reaction Ta(N(CH3)2)5(g) + 2/3 Si3H8(g) → TaSi2(s) + 5 CH3NCH2(g) + 31/6 H2(g) by ωB97M-V with measured sublimation enthalpies and rev-vdW-DF2's formation energy of the solid (remark: this method missed its lab check) => ΔHr at 298 K 4.17 eV
reaction Ti(C6H6)2(g) + 3 Al(CH3)3(g) + 9/2 H2(g) → Al3Ti(s) + 2 C6H6(g) + 9 CH4(g) by ωB97M-V with measured sublimation enthalpies and rev-vdW-DF2's formation energy of the solid (remark: this method missed its lab check) => ΔHr at 298 K -7.36 eV